First-principles data

r2SCAN+rVV10 predicts that Mo8Cr in I4/mmm has a mean density of states in a window of roughly ±0.2 eV centred on EF of 0.566 states/eV per atom.